Relaxed structures from a DFT study of CoF adsorbed on Co/Si-terminated CoSi2(110)

They can include metastable forms and reference structures, such as a clean host or a free molecule. Learned potentials proposed many of the starting structures, and made any amorphous part.

A slab (Co31FSi60, net moment 1.4 μB), relaxed in rev-vdW-DF2 with the first 54 atoms held:
92
Lattice="11.3475 0 0 -3.7825 10.6985 0 0 0 25" pbc="T T F"
Co 0 0 6
Si 6.935 0.446 6
Si 9.456 1.337 6
Co 5.043 1.783 6
Si 0.63 2.229 6
Si 3.152 3.12 6
Co -1.261 3.566 6
Si 5.674 4.012 6
Si 8.195 4.904 6
Co 3.783 5.349 6
Si -0.63 5.795 6
Si 1.891 6.687 6
Co -2.522 7.132 6
Si 4.413 7.578 6
Si 6.935 8.47 6
Co 2.522 8.915 6
Si -1.891 9.361 6
Si 0.63 10.253 6
Si 1.261 0.446 7.891
Co 8.195 0.892 7.891
Si 3.783 1.337 7.891
Si 6.304 2.229 7.891
Co 1.891 2.675 7.891
Si 8.826 3.12 7.891
Si 0 4.012 7.891
Co 6.935 4.458 7.891
Si 2.522 4.904 7.891
Si 5.043 5.795 7.891
Co 0.63 6.241 7.891
Si 7.565 6.687 7.891
Si -1.261 7.578 7.891
Co 5.674 8.024 7.891
Si 1.261 8.47 7.891
Si 3.782 9.361 7.891
Co -0.63 9.807 7.891
Si 6.304 10.253 7.891
Co 0 0 9.783
Si 6.935 0.446 9.783
Si 9.456 1.337 9.783
Co 5.043 1.783 9.783
Si 0.63 2.229 9.783
Si 3.152 3.12 9.783
Co -1.261 3.566 9.783
Si 5.674 4.012 9.783
Si 8.195 4.904 9.783
Co 3.783 5.349 9.783
Si -0.63 5.795 9.783
Si 1.891 6.687 9.783
Co -2.522 7.132 9.783
Si 4.413 7.578 9.783
Si 6.935 8.47 9.783
Co 2.522 8.915 9.783
Si -1.891 9.361 9.783
Si 0.63 10.253 9.783
Co 1.89 2.679 11.647
Co 6.943 4.456 11.645
Co 0.622 6.242 11.643
Co -0.628 9.8 11.643
Si 1.256 0.442 11.688
Co 8.192 0.899 11.652
Si 3.787 1.335 11.694
Si 6.278 2.228 11.702
Si 8.841 3.123 11.689
Si -0.011 4.008 11.687
Si 2.531 4.915 11.694
Si 5.033 5.781 11.694
Si 7.578 6.689 11.688
Si -1.275 7.577 11.689
Co 5.674 8.019 11.657
Si 1.284 8.471 11.702
Si 3.777 9.363 11.694
Si 6.31 10.257 11.688
Si 6.928 0.454 13.516
Si 9.492 1.37 13.514
Si 0.587 2.237 13.514
Si 3.143 3.119 13.52
Si 4.403 7.574 13.512
Si 6.994 8.468 13.507
Si -1.913 9.333 13.52
Si 0.62 10.24 13.525
Co 0.003 0.001 13.554
Co 5.023 1.77 13.578
Co -1.272 3.614 13.585
Si 5.66 4.002 13.57
Si 8.027 4.841 13.568
Co 3.781 5.347 13.563
Si -0.458 5.858 13.57
Si 1.9 6.693 13.572
Co -2.505 7.087 13.585
Co 2.535 8.928 13.577
Co -1.892 5.35 15.169
F 9.445 5.354 16.905

A slab (Co31FSi60), relaxed in rev-vdW-DF2 with the first 54 atoms held:
92
Lattice="11.3475 0 0 -3.7825 10.6985 0 0 0 25" pbc="T T F"
Co 0 0 6
Si 6.935 0.446 6
Si 9.456 1.337 6
Co 5.043 1.783 6
Si 0.63 2.229 6
Si 3.152 3.12 6
Co -1.261 3.566 6
Si 5.674 4.012 6
Si 8.195 4.904 6
Co 3.783 5.349 6
Si -0.63 5.795 6
Si 1.891 6.687 6
Co -2.522 7.132 6
Si 4.413 7.578 6
Si 6.935 8.47 6
Co 2.522 8.915 6
Si -1.891 9.361 6
Si 0.63 10.253 6
Si 1.261 0.446 7.891
Co 8.195 0.892 7.891
Si 3.783 1.337 7.891
Si 6.304 2.229 7.891
Co 1.891 2.675 7.891
Si 8.826 3.12 7.891
Si 0 4.012 7.891
Co 6.935 4.458 7.891
Si 2.522 4.904 7.891
Si 5.043 5.795 7.891
Co 0.63 6.241 7.891
Si 7.565 6.687 7.891
Si -1.261 7.578 7.891
Co 5.674 8.024 7.891
Si 1.261 8.47 7.891
Si 3.782 9.361 7.891
Co -0.63 9.807 7.891
Si 6.304 10.253 7.891
Co 0 0 9.783
Si 6.935 0.446 9.783
Si 9.456 1.337 9.783
Co 5.043 1.783 9.783
Si 0.63 2.229 9.783
Si 3.152 3.12 9.783
Co -1.261 3.566 9.783
Si 5.674 4.012 9.783
Si 8.195 4.904 9.783
Co 3.783 5.349 9.783
Si -0.63 5.795 9.783
Si 1.891 6.687 9.783
Co -2.522 7.132 9.783
Si 4.413 7.578 9.783
Si 6.935 8.47 9.783
Co 2.522 8.915 9.783
Si -1.891 9.361 9.783
Si 0.63 10.253 9.783
Co 8.199 0.915 11.624
Si -0.051 4.014 11.618
Co 6.93 4.462 11.617
Si 2.573 4.922 11.622
Co 5.666 8.019 11.619
Si 1.253 0.443 11.706
Si 3.787 1.337 11.704
Si 6.292 2.231 11.7
Si 8.831 3.134 11.711
Si 5.038 5.795 11.707
Co 0.646 6.235 11.664
Si 7.574 6.692 11.699
Si -1.263 7.561 11.7
Si 1.284 8.47 11.705
Si 3.773 9.376 11.702
Co -0.62 9.794 11.653
Si 6.284 10.248 11.659
Co 1.869 2.667 11.766
Co 1.258 4.478 13.475
Si 4.454 7.595 13.548
Si -1.923 9.334 13.506
Si 0.642 10.268 13.528
Co 7.5 10.633 13.487
Si 6.999 0.478 13.565
Si 9.44 1.356 13.556
Co 5.063 1.787 13.573
Si 3.245 3.148 13.585
Co -1.223 3.603 13.552
Si 5.719 4.053 13.559
Si 8.151 4.871 13.552
Co 3.751 5.364 13.555
Si -0.653 5.832 13.622
Si 1.903 6.748 13.609
Co 8.82 7.117 13.576
Si 6.885 8.413 13.572
Co 2.533 8.943 13.583
Si 0.596 2.216 13.822
F 1.133 1.761 15.312

A slab (Co31FSi60, net moment 1.1 μB), relaxed in rev-vdW-DF2 with the first 54 atoms held:
92
Lattice="11.3475 0 0 -3.7825 10.6985 0 0 0 25" pbc="T T F"
Co 0 0 6
Si 6.935 0.446 6
Si 9.456 1.337 6
Co 5.043 1.783 6
Si 0.63 2.229 6
Si 3.152 3.12 6
Co -1.261 3.566 6
Si 5.674 4.012 6
Si 8.195 4.904 6
Co 3.783 5.349 6
Si -0.63 5.795 6
Si 1.891 6.687 6
Co -2.522 7.132 6
Si 4.413 7.578 6
Si 6.935 8.47 6
Co 2.522 8.915 6
Si -1.891 9.361 6
Si 0.63 10.253 6
Si 1.261 0.446 7.891
Co 8.195 0.892 7.891
Si 3.783 1.337 7.891
Si 6.304 2.229 7.891
Co 1.891 2.675 7.891
Si 8.826 3.12 7.891
Si 0 4.012 7.891
Co 6.935 4.458 7.891
Si 2.522 4.904 7.891
Si 5.043 5.795 7.891
Co 0.63 6.241 7.891
Si 7.565 6.687 7.891
Si -1.261 7.578 7.891
Co 5.674 8.024 7.891
Si 1.261 8.47 7.891
Si 3.782 9.361 7.891
Co -0.63 9.807 7.891
Si 6.304 10.253 7.891
Co 0 0 9.783
Si 6.935 0.446 9.783
Si 9.456 1.337 9.783
Co 5.043 1.783 9.783
Si 0.63 2.229 9.783
Si 3.152 3.12 9.783
Co -1.261 3.566 9.783
Si 5.674 4.012 9.783
Si 8.195 4.904 9.783
Co 3.783 5.349 9.783
Si -0.63 5.795 9.783
Si 1.891 6.687 9.783
Co -2.522 7.132 9.783
Si 4.413 7.578 9.783
Si 6.935 8.47 9.783
Co 2.522 8.915 9.783
Si -1.891 9.361 9.783
Si 0.63 10.253 9.783
Co 8.2 0.908 11.634
Co 1.882 2.682 11.636
Co 6.967 4.456 11.646
Co 0.603 6.226 11.647
Co 5.662 8.018 11.646
Co -0.619 9.806 11.644
Si 1.253 0.436 11.687
Si 3.789 1.349 11.695
Si 6.29 2.229 11.703
Si 8.88 3.129 11.749
Si -0.045 3.988 11.747
Si 2.523 4.913 11.695
Si 5.038 5.772 11.689
Si 7.575 6.707 11.68
Si -1.286 7.59 11.683
Si 1.283 8.458 11.696
Si 3.771 9.375 11.693
Si 6.314 10.254 11.687
Si 6.962 0.468 13.549
Si 9.462 1.278 13.534
Si 0.658 2.179 13.53
Si 3.129 3.107 13.539
Si 4.403 7.571 13.504
Si 6.963 8.466 13.508
Si -1.907 9.344 13.515
Si 0.639 10.249 13.506
Co 5.035 1.777 13.573
Si 5.665 4.008 13.574
Si 7.977 4.942 13.579
Co 3.777 5.342 13.554
Si -0.489 5.965 13.579
Si 1.897 6.697 13.585
Co 8.822 7.132 13.593
Co 2.536 8.931 13.569
Co -3.775 10.679 13.567
Co -1.229 3.488 13.691
Co 9.484 5.265 15.085
F 10.047 3.66 15.813

A slab (Co31FSi60, net moment 2.4 μB), relaxed in rev-vdW-DF2 with the first 54 atoms held:
92
Lattice="11.3475 0 0 -3.7825 10.6985 0 0 0 25" pbc="T T F"
Co 0 0 6
Si 6.935 0.446 6
Si 9.456 1.337 6
Co 5.043 1.783 6
Si 0.63 2.229 6
Si 3.152 3.12 6
Co -1.261 3.566 6
Si 5.674 4.012 6
Si 8.195 4.904 6
Co 3.783 5.349 6
Si -0.63 5.795 6
Si 1.891 6.687 6
Co -2.522 7.132 6
Si 4.413 7.578 6
Si 6.935 8.47 6
Co 2.522 8.915 6
Si -1.891 9.361 6
Si 0.63 10.253 6
Si 1.261 0.446 7.891
Co 8.195 0.892 7.891
Si 3.783 1.337 7.891
Si 6.304 2.229 7.891
Co 1.891 2.675 7.891
Si 8.826 3.12 7.891
Si 0 4.012 7.891
Co 6.935 4.458 7.891
Si 2.522 4.904 7.891
Si 5.043 5.795 7.891
Co 0.63 6.241 7.891
Si 7.565 6.687 7.891
Si -1.261 7.578 7.891
Co 5.674 8.024 7.891
Si 1.261 8.47 7.891
Si 3.782 9.361 7.891
Co -0.63 9.807 7.891
Si 6.304 10.253 7.891
Co 0 0 9.783
Si 6.935 0.446 9.783
Si 9.456 1.337 9.783
Co 5.043 1.783 9.783
Si 0.63 2.229 9.783
Si 3.152 3.12 9.783
Co -1.261 3.566 9.783
Si 5.674 4.012 9.783
Si 8.195 4.904 9.783
Co 3.783 5.349 9.783
Si -0.63 5.795 9.783
Si 1.891 6.687 9.783
Co -2.522 7.132 9.783
Si 4.413 7.578 9.783
Si 6.935 8.47 9.783
Co 2.522 8.915 9.783
Si -1.891 9.361 9.783
Si 0.63 10.253 9.783
Co 8.195 0.892 11.63
Co 6.941 4.44 11.616
Co 5.667 8.042 11.615
Si 1.25 0.441 11.696
Si 3.793 1.341 11.696
Si 6.303 2.222 11.69
Co 1.891 2.682 11.688
Si 8.831 3.113 11.688
Si -0.019 4.009 11.697
Si 2.55 4.916 11.706
Si 5.058 5.802 11.651
Co 0.63 6.241 11.701
Si 7.55 6.681 11.651
Si -1.29 7.565 11.706
Si 1.28 8.472 11.697
Si 3.777 9.368 11.689
Co -0.63 9.798 11.687
Si 6.305 10.26 11.69
Si 0.555 2.208 13.496
Si 3.23 3.168 13.49
Si -0.725 5.779 13.488
Si 1.987 6.702 13.488
Si -1.966 9.314 13.491
Si 0.704 10.272 13.496
Si 6.985 0.466 13.566
Si 9.406 1.317 13.566
Co 5.069 1.798 13.568
Co 10.047 3.56 13.572
Si 5.752 4.03 13.597
Si 8.12 4.865 13.6
Co 3.886 5.387 13.565
Co 8.722 7.095 13.565
Si 4.491 7.616 13.602
Si 6.857 8.45 13.595
Co 2.561 8.921 13.573
Co 7.539 10.681 13.568
Co 6.307 6.235 14.592
F 6.302 6.229 16.358
